First-principles data

Sr₂LaInS₄ (No. 65); HSE; calculated lowest direct bandgap 2.29 eV